Task: estimate the r2SCAN result for Ba5ZnIn4 (P4/mmm).
Answer: E_form -0.44 eV per atom

Q: What does r2SCAN give for tetragonal Bi1 P1 Sc2 Y2 (No. 107)?
A: The E_form is -0.94 eV per atom.

Task: estimate the r2SCAN result for SrAl2O(BO3)2 (R32).
Answer: E_form -3.06 eV per atom

Task: estimate the r²SCAN+rVV10 result for Ta5NbTe12 (C2/m).
Answer: E_form -0.41 eV per atom

Task: estimate the r2SCAN result for trigonal As2 Cu3 Y1 (No. 164).
Answer: E_form -0.56 eV per atom

Task: estimate the r²SCAN+rVV10 result for orthorhombic Cl1 Nd1 Se1 (No. 62).
Answer: E_form -2.44 eV per atom

Q: What does r²SCAN+rVV10 give for monoclinic C6H9BBr3P (No. 14)?
A: The E_form is -0.11 eV per atom.

Task: estimate the r2SCAN result for AlZr4N2S (P-6m2).
Answer: E_form -1.50 eV per atom

Q: What does r2SCAN give for orthorhombic Ag14 As1 Au1 (No. 38)?
A: The E_form is 0.02 eV per atom.

Task: estimate the r²SCAN+rVV10 result for triclinic CH4O7P2Pu (No. 2).
Answer: E_form -1.89 eV per atom

Task: estimate the r2SCAN result for orthorhombic Ba1 Ca1 Si1 (No. 62).
Answer: E_form -0.54 eV per atom

Task: estimate the r2SCAN result for Y2Pt5Cu5 (Pmmm).
Answer: E_form -0.63 eV per atom

Task: estimate the r2SCAN result for hexagonal Au5 Sc3 (No. 189).
Answer: E_form -0.78 eV per atom

Q: What does r2SCAN give for tetragonal Ag1 Al2 Zn1 (No. 99)?
A: The E_form is 0.02 eV per atom.

Q: What does r2SCAN give for orthorhombic Sn1 Ti2 Zr1 (No. 63)?
A: The E_form is -0.41 eV per atom.

Task: estimate the r2SCAN result for orthorhombic Al5 Pt1 Sc6 (No. 65).
Answer: E_form -0.59 eV per atom

Task: estimate the r²SCAN+rVV10 result for C18H18OSi (P21).
Answer: E_form -0.07 eV per atom

Task: estimate the r2SCAN result for monoclinic As4 Hf3 Rh4 (No. 6).
Answer: E_form -0.89 eV per atom

Q: What does r2SCAN give for Ag4Al7 (Cm)?
A: The E_form is 0.03 eV per atom.

Q: What does r²SCAN+rVV10 give for K3Ba2NpS6 (C2/m)?
A: The E_form is -1.86 eV per atom.

Task: estimate the r2SCAN result for monoclinic S3 Si2 Te1 Y6 (No. 12).
Answer: E_form -1.72 eV per atom

Q: What does r2SCAN give for MgHf4InC2 (P-6m2)?
A: The E_form is -0.68 eV per atom.

Q: What does r2SCAN give for MnRh2Pt3 (C2/c)?
A: The E_form is -0.28 eV per atom.

Task: estimate the r²SCAN+rVV10 result for orthorhombic Ag1 Ca1 Se1 Te2 Y1 (No. 63).
Answer: E_form -1.45 eV per atom

Task: estimate the r2SCAN result for monoclinic Cd1 Na2 O6 Pd2 (No. 12).
Answer: E_form -1.04 eV per atom

Task: estimate the r2SCAN result for Cu8Au2Ga (P-1).
Answer: E_form -0.05 eV per atom

Q: What does r2SCAN give for AgCuSnF6 (P-31c)?
A: The E_form is -1.99 eV per atom.

Task: estimate the r2SCAN result for Fe4Co (I4/m).
Answer: E_form -0.10 eV per atom

Task: estimate the r2SCAN result for monoclinic Pt4 Y3 Zn2 (No. 12).
Answer: E_form -1.07 eV per atom

Q: What does r²SCAN+rVV10 give for monoclinic Ba1 Cs2 Se4 Th1 (No. 10)?
A: The E_form is -1.97 eV per atom.

Q: What does r2SCAN give for Pt2Ag6Au (C2/m)?
A: The E_form is -0.03 eV per atom.

Task: estimate the r²SCAN+U result for monoclinic Cd1 Cl5 Ni1 (No. 15).
Answer: E_form -0.88 eV per atom